Simulation summary

When a surface Cu atom (bonded to 8 Cu, and to 2 C of the adsorbate; 0.1 Å above the adsorbate-free surface's top heavy atom) beside intact adsorbed acetylacetone (enol) on clean Cu(100) (coverage 0.99 per nm²) is calculated with RPBE ΔSCF on r²SCAN+rVV10 geometries (remark: its lab check passed, but had no case like this), the core-level Cu 2p3/2 binding energy (from the Fermi level, calibrated to one measured line) is 932.68 eV and the core-level Cu 2p3/2 binding-energy shift (relative to the substrate's own line) is -0.13 eV.

We ran r²SCAN ΔSCF on r²SCAN+rVV10 geometries on a surface Cu atom (bonded to O, and to O of the adsorbate; 0.6 Å below the adsorbate-free surface's top heavy atom) beside intact adsorbed iPrOH on bare Cu2O(111) (coverage 0.81 per nm²) (remark: its lab check passed, but had no case like this; another termination may be more stable; the surface is metastable, as it has a lower form; includes a rearrangement of the slab; its calibration, in a metal, may not carry over; less sure for a transition metal in a compound) and found that its core-level Cu 2p3/2 binding energy (from the vacuum level of the adsorbate-free surface, calibrated to one measured line) is 937.69 eV.